Simulation summary

With r2SCAN with HSE06 band edges, we obtain for Nb on B's site in zinc-blende BP (F-43m) (remark: less sure for a partly filled d or f shell; a charge may not be stable) a transition level above valence band (+2/+1) of 0.53 eV, a transition level below conduction band (+2/+1) of 1.44 eV, a transition level above valence band (+1/0) of 0.66 eV and a transition level below conduction band (+1/0) of 1.30 eV.
With DD-r2SCAN, we obtain for vanadium incorporated on the La sublattice in A-type La2O3 (total magnetic moment 1 μB for q = +3 and 0 μB for q = +2) (remark: the host itself traps this carrier about as well) a transition level above valence band (+3/+2) of 1.03 eV and a transition level below conduction band (+3/+2) of 5.00 eV.
Calculations on Ga incorporated on the Zr sublattice (GaZr) in m-ZrO2 (total magnetic moment 3 μB for q = +2 and 2 μB for q = +1) with HISS (remark: the same atoms are lower as another defect; the host itself traps this carrier about as well; this method missed its lab check) yield a transition level above valence band (+2/+1) of 0.77 eV and a transition level below conduction band (+2/+1) of 5.36 eV.
With HSE06, we obtain for P incorporated on the Al sublattice (PAl) in ordered Ga0.875Al0.125As (#216) (ordered alloy) (remark: spin-orbit coupling matters here, and is left out) a transition level above valence band (+2/+1) of 0.74 eV, a transition level below conduction band (+2/+1) of 0.75 eV, a transition level above valence band (+1/0) of 1.07 eV and a transition level below conduction band (+1/0) of 0.42 eV.
With G0W0 from r2SCAN + r2SCAN relaxation energies, we obtain for W incorporated on the Al sublattice (WAl) in ordered Ga0.25Al0.75P (#215) (ordered alloy) (remark: spin-orbit coupling matters here, and is left out; less sure for a partly filled d or f shell; not converged with the cell's size; not checked against measurements) a transition level above valence band (0/-1) of 2.36 eV.
With HSE06, we obtain for F on O's site next to Ga on Sn's site in rutile SnO2 (P42/mnm) (in its lowest form at each charge) (remark: not checked against measurements) a transition level above valence band (+1/0) of 0.38 eV, a pressure coefficient of the transition level's height above the valence band (+1/0) of -8 meV/GPa and a pressure coefficient of the transition level's depth below the conduction band (+1/0) of 63 meV/GPa.
Calculations on Co incorporated on the Sc sublattice (CoSc) in cubic Sc2O3 (#206) (substitutional site 8a, coordination number 6 with O ligands, mean bond length at the site 2.12 Å) with HSE06 (remark: less sure for a partly filled d or f shell; a charge may not be stable; the host's gap may be too narrow; this method missed its lab check) yield a transition level above valence band (-1/-2) of 5.52 eV and a transition level below conduction band (-1/-2) of 0.20 eV.
With HSE06, we obtain for CH2 on N's site in free-standing monolayer h-BN (remark: the same atoms are lower as another defect; such values missed their lab check) a transition level above valence band (+1/0) of 2.58 eV, a transition level relative to the vacuum level (+1/0) of -3.99 eV, a transition level above valence band (0/-1) of 2.69 eV and a transition level relative to the vacuum level (0/-1) of -3.88 eV.